DFT results

[r²SCAN] cubic TaNi₄Ag (F4̄3m): dip position in the reflection spectrum = 520 nm, R at the reflectance dip = 51 %
[r²SCAN] hexagonal Na₃Ca₄(PO₄)₃(TeO₃) (P6₃): electron effective mass = 2.20 m₀